Within rVV10, MgAg2SnS4 [P-42m, no. 111] is found to have a volume of 24.5 Å³ per atom. Within r2SCAN, ordered Cd0.75Hg0.25SbAs [R3m, no. 160] (remark: without LO-TO splitting) is found to have a highest zone-center phonon of 174 cm⁻¹. Within HISS, ordered In0.5Ga0.5BP2 [Amm2, no. 38] is found to have a volume of 16.5 Å³ per atom. YZn2Ga2 [I4/mmm, no. 139] was studied in r2SCAN (remark: without LO-TO splitting), where its highest zone-center phonon equals 257 cm⁻¹. Within SevenNet-0 (machine-learned potential), Nb2CuC [R-3m, no. 166] is found to have a shear modulus (Hill average) of 51.30 GPa, a Young's modulus (Hill average) of 136.8 GPa, an elastic constant C11 of 209.9 GPa, an elastic constant C12 of 87.38 GPa, an elastic constant C13 of 107.7 GPa and an elastic constant C33 of 210.3 GPa. Within HSE06+D3(BJ), ordered Hf3Te0.5Se1.5 [Amm2, no. 38] (ε_biax = +0.5% in the (001) plane) is found to have a calculated band gap of 0.00 eV. Ti4FeNi [P4/mmm, no. 123] was studied in EAM (force field), where its elastic constant C44 equals 84.31 GPa, its Poisson's ratio (Hill average) equals 0.363, its longitudinal speed of sound in a polycrystal equals 5.543 km/s, its transverse speed of sound in a polycrystal equals 2.569 km/s and its elastic Debye temperature equals 347.5 K. Within GFN1-xTB (tight binding), GaAl2As3 [Cmc21, no. 36] is found to have a bulk modulus of 63 GPa. MgSn [P-6m2, no. 187] (using the InSn cell parameters) was studied in r2SCAN, where its mean distance to the nearest neighbour equals 3.322 Å and its mean distance from the Mg site to its 12 nearest neighbours equals 3.356 Å. Within HISS, LaPdCuZn [R3m, no. 160] (ε_biax = -3.6% in the (11-20) plane) is found to have a calculated band gap of 0.00 eV. PCl3 [P63, no. 173] (at p = 1 GPa) was studied in PET-MAD-S 1.6+D3(BJ) (machine-learned potential) (remark: without LO-TO splitting), where its highest zone-center phonon equals 512 cm⁻¹. Within PET-OMat-S (machine-learned potential), Ga2AlPAs2 [P3m1, no. 156] (ε_biax = +0.75% in the (0001) plane) is found to have an energy relative to the unstrained cell of 1.274 meV/atom and a mean in-plane stress, positive in tension of 1.161 GPa. Within HSE12s, TaCo2In [Fm-3m, no. 225] is found to have a magnetic moment of 0.72 μB per atom. Within PBEsol, ordered Mg0.8Zn0.2S [R3m, no. 160] (using the Mg4ZnSe5 cell parameters) (remark: without LO-TO splitting) is found to have a highest zone-center phonon of 347 cm⁻¹. NiAuSn2 [P-3m1, no. 164] was studied in MACE-MPA-0 (machine-learned potential), where its formation energy equals -0.23 eV per atom. Within LDA, Ba4As2BrI [R-3m] is found to have an elastic constant C33 of 42.43 GPa, an elastic constant C44 of 23.43 GPa, a Poisson's ratio (Hill average) of 0.278, a longitudinal speed of sound in a polycrystal of 3.338 km/s, a transverse speed of sound in a polycrystal of 1.851 km/s and an elastic Debye temperature of 183.7 K.